## Ti3AuAl2 (Cmmm), (100) surface, 5.8 Å film
HSE06 results
remark: doubtful: it includes the strain energy of another functional's geometry
surface energy: 1.89 J/m2

## Pd2RuHf3 (P4/mmm), (110) slab, film thickness 6.8 Å
HSE06 results
DOS near EF (about ±0.2 eV): 0.543 states/eV per atom

## Mg3PtGa3Ge2 (P-62m), (10-10) surface, 17.5 Å film
HSE06 results
theoretical energy band gap: 0.00 eV

## BiAlCa2O6 (P21/c), (010) slab, film thickness 8.4 Å
GGA-PBEsol results
ionization potential (IP): 5.92 eV

## InCu4Sc (F-43m)
GGA-PBEsol results
remark: doubtful
DOS near EF (about ±0.4 eV): 0.222 states/eV per atom

## Pd3Zr2Te10 (P-1)
r2SCAN-L results
remark: doubtful: the average over energy may be far from the value at the Fermi level itself, and can even change the other way
DOS near EF (about ±0.4 eV): 0.487 states/eV per atom

## SnNiSb (R-3m), In_Sn defect, 12.5% In-doped
HISS results
DOS near EF (about ±0.4 eV): 0.349 states/eV per atom

## Mg2CdZnSe4 (I-42m), S substituting for Se, 1 in 16
HSE06 results
theoretical largest spacing between adjacent energy levels near the Fermi level: 2.701 eV
theoretical energy of the lowest unoccupied state relative to the highest occupied state: 2.701 eV

## potassium tribromide (KBr3) (R-3m), (11-20) slab, film thickness 10.6 Å
HSE06 results
surface energy: 0.07 J/m2

## Ti4Ru2NiAl9 (P4mm)
GGA-PBEsol results
DOS near EF (about ±0.4 eV): 0.687 states/eV per atom

## Ba2GaSn6 (Fm-3m), (110) surface, 7.2 Å film
r²SCAN results
average nearest-neighbor distance: 3.069 Å
slab thickness between the outermost nuclei: 6.230 Å
minimum atomic pair distance r_min: 2.867 Å

## Rh4CaP3 (P4/mmm), Pt_Rh defect, site fraction 1/16
GGA-PBEsol results
substitution energy: 0.68 eV